RPBE predicts that a sheet of BiSbSeTe2 (+1% biaxial strain in its plane) has a total energy per atom referenced to zero strain of 1.413 meV/atom and a mean normal membrane stress (tension positive) of 0.705 N/m. SevenNet-l3i5 (machine-learned potential) predicts that CdZnSnGeO6 in R3 (+1.8% shear strain between [0001] and [1-100]) has a total energy per atom referenced to zero strain of 0.249 meV/atom and a τ of 0.373 GPa. PBEsol predicts that wurtzite aluminum antimonide in P6_3mc, No. 186 ((0001) biaxial strain, ε = -0.75%) has a total energy per atom referenced to zero strain of 1.279 meV/atom and a mean in-plane stress (negative in compression) of -0.914 GPa. PBE gives ZnCdTe2 in R3m (+0.75% biaxial strain in the (0001) plane) a total energy per atom referenced to zero strain of 0.669 meV/atom and a mean in-plane stress (negative in compression) of 0.534 GPa. SevenNet-l3i5 (machine-learned potential) predicts that CuLi2NaO2 in I4mm, No. 107 ((001) biaxial strain, ε = +3%) has a total energy per atom referenced to zero strain of 5.982 meV/atom and a mean in-plane stress (negative in compression) of 2.530 GPa. PBE predicts that In4P3Sb in Amm2, No. 38 (+1.2% [010] uniaxial strain) has a total energy per atom referenced to zero strain of 0.916 meV/atom and a uniaxial stress (tension positive) of 0.851 GPa. PET-OMat-S (machine-learned potential) gives MnN2O6 in Pa-3 (+1% uniaxial strain along [111]) a total energy per atom referenced to zero strain of 0.192 meV/atom and a uniaxial stress (tension positive) of 0.460 GPa. Stillinger-Weber (force field) gives Cd6S5Se in P3m1 (+1.6% biaxial strain in the (10-10) plane) a total energy per atom referenced to zero strain of 5.079 meV/atom and a mean in-plane stress (negative in compression) of 1.971 GPa. GFN1-xTB (tight binding) predicts that InAl2P3 in Cmc21 (-0.75% biaxial strain in the (001) plane) has a total energy per atom referenced to zero strain of 1.158 meV/atom and a mean in-plane stress (negative in compression) of -1.107 GPa. PBE gives GaCuI4 in I-4, No. 82 ((001) biaxial strain, ε = +1.5%) a total energy per atom referenced to zero strain of 0.571 meV/atom and a mean in-plane stress (negative in compression) of 0.078 GPa. EAM (force field) gives WTa in Cmmm, No. 65 (+3% [100] uniaxial strain) a total energy per atom referenced to zero strain of 10.07 meV/atom and a uniaxial stress (tension positive) of 6.273 GPa. PET-MAD-S 1.6 (machine-learned potential) predicts that Sc4AlN5 in I4/m, No. 87 (+0.75% [001] uniaxial strain) has a total energy per atom referenced to zero strain of 0.597 meV/atom and a uniaxial stress (tension positive) of 2.453 GPa. PBE+D3(BJ) gives GaIn3Se2S2 in P3m1, No. 156 ((0001) biaxial strain, ε = +1.5%) a total energy per atom referenced to zero strain of 2.796 meV/atom and a mean in-plane stress (negative in compression) of 1.240 GPa. PET-OMat-S (machine-learned potential) predicts that Co4RuSi10 in I4/mmm, No. 139 ((001) biaxial strain, ε = +1%) has a total energy per atom referenced to zero strain of 1.475 meV/atom and a mean in-plane stress (negative in compression) of 1.588 GPa. r²SCAN gives Ge2Sb2Se5 in Cm, No. 8 ((010) biaxial strain, ε = +0.8%) a total energy per atom referenced to zero strain of 0.653 meV/atom and a mean in-plane stress (negative in compression) of 0.540 GPa. PET-OMAD-S (machine-learned potential) predicts that 2H-copper indium oxide (+1% [0001] uniaxial strain) has a total energy per atom referenced to zero strain of 1.088 meV/atom and a uniaxial stress (tension positive) of 2.538 GPa.